Computed values

ReI3 [#11], chlorine replacing iodine (site 3 of 6), 1 in 18
functional: SOGGA
remark: doubtful: it includes the strain energy of another functional's geometry
substitution energy: -0.61 eV

Rh7Ga [#225], tin replacing gallium, 1 in 4
functional: hybrid DFT (HSE06)
substitution energy: 0.28 eV

cubic perovskite TlMnCl3 [#221], iodine replacing chlorine, 1 in 18
functional: hybrid DFT (HSE06)
substitution energy: 1.19 eV

Hf3Si2 [#127], yttrium replacing hafnium (6-fold site), 1 in 18
functional: DFT-LDA
remark: doubtful: it includes the strain energy of another functional's geometry
substitution energy: 0.66 eV

Hf2MnFeIr2Al2 [#115], zinc replacing manganese, 1 in 4
functional: DFT (r2SCAN)
substitution energy: -0.06 eV

Ca4InSb [P4/mmm], Sn substituting for Sb, 1 in 4
functional: DFT (PBEsol)
substitution energy: 0.91 eV

GaAlPAs [#25], zinc replacing aluminum, 1 in 8
functional: DFT-LDA
remark: doubtful: it includes the strain energy of another functional's geometry
substitution energy: 1.20 eV

CaF2 [Fm-3m], Ta substituting for Ca, 1 in 8
functional: DFT (r2SCAN)
substitution energy: 8.73 eV

WVS3Se [#156], phosphorus replacing sulfur (site 1 of 6), 1 in 18
functional: r2SCAN+D3(BJ)
substitution energy: 1.94 eV

ScPd5As [#123], aluminum replacing arsenic, 1 in 4
functional: optB88-vdW
remark: doubtful: it includes the strain energy of another functional's geometry
substitution energy: -1.23 eV

ScCuOS [R-3m], Se substituting for O, 1 in 8
functional: SevenNet-0 (machine-learned potential)
substitution energy: 4.66 eV

Tl2SnTe5 [Fmmm], Bi substituting for Te (4-fold site), 1 in 20
functional: vdW-DF3-opt1
remark: doubtful: it includes the strain energy of another functional's geometry
substitution energy: -0.04 eV

Sr5Cu3 [#69], palladium replacing copper (8-fold site), 1 in 12
functional: r2SCAN+rVV10
substitution energy: -1.36 eV

AgCu4Sn [#216], indium replacing tin, 1 in 4
functional: SevenNet-0 (machine-learned potential)
substitution energy: -0.14 eV

CaLaFeSnO6 [Pc], Cl substituting for O (site 6 of 6), 1 in 24
functional: N12
remark: not the ground state; doubtful: it includes the strain energy of another functional's geometry
substitution energy: 2.54 eV

PdAu2Cu4Sn5 [#156], lithium replacing copper (site 1 of 4), 1 in 12
functional: r2SCAN+rVV10
remark: doubtful: it includes the strain energy of another functional's geometry
substitution energy: -0.34 eV

CoSi4 [#139], nickel replacing cobalt, 1 in 5
functional: SevenNet-0 (machine-learned potential)
substitution energy: 0.62 eV

Sc3Pd2Ge4 [#12], arsenic replacing germanium (9-fold site), 1 in 12
functional: hybrid DFT (HSE06)
substitution energy: -0.46 eV

In4NAs3 [#115], silicon replacing nitrogen, 1 in 4
functional: hybrid DFT (HSE06)
remark: doubtful: it includes the strain energy of another functional's geometry
substitution energy: -0.01 eV

K2TlInO4 [P2/m], Ga substituting for Tl, 1 in 6
functional: r2SCAN+D3(BJ)-ATM
substitution energy: -2.55 eV

Pt4Ag5 [I4/mmm], Cu substituting for Pt, 1 in 12
functional: DFT (PBEsol)
remark: doubtful
substitution energy: -0.21 eV

Ti5Al2CN2 [#166], zirconium replacing titanium (next to 6 N), 1 in 20
functional: DFT (r2SCAN)
substitution energy: 0.49 eV

BaMg2Au2 [I4/mmm], Ni substituting for Au, 1 in 10
functional: r2SCAN+rVV10
substitution energy: 1.74 eV

NbWV2O8 [#8], fluorine replacing oxygen (site 4 of 8), 1 in 24
functional: r2SCAN+rVV10
remark: doubtful: it includes the strain energy of another functional's geometry
substitution energy: 0.21 eV

SrCa2LaIr [#10], platinum replacing iridium, 1 in 6
functional: hybrid DFT (HSE06)
remark: doubtful: it includes the strain energy of another functional's geometry
substitution energy: -1.20 eV

TiHfCN [Pmm2], Bi substituting for Ti (next to 2 C and 4 N), 1 in 8
functional: MACE-MPA-0 (machine-learned potential)
substitution energy: 6.99 eV

SrHfCu4Al2 [P-6m2], Co substituting for Cu (7-fold site), 1 in 16
functional: DFT (r2SCAN)
substitution energy: 0.46 eV

D022 NbAl3, copper replacing aluminum (site 2 of 2), 1 in 27
functional: DFT (r2SCAN)
substitution energy: 0.80 eV

La2Zr2O7 [Fd-3m], Sc substituting for La, 1 in 8
functional: hybrid DFT (HSE06)
substitution energy: 0.55 eV

monoclinic Ga2Se3, iridium replacing gallium (site 1 of 2), 1 in 12
functional: r2SCAN+rVV10
remark: doubtful: it includes the strain energy of another functional's geometry
substitution energy: 3.31 eV

InGa5S6 [#156], cadmium replacing indium, 1 in 4
functional: DFT-LDA
remark: doubtful: it includes the strain energy of another functional's geometry
substitution energy: 1.23 eV

Ge2N2O [#8], iridium replacing germanium, 1 in 12
functional: DFT (PBEsol)
remark: doubtful: it relaxed to a cell whose proportions differ from the given one's by over 8%
substitution energy: 5.02 eV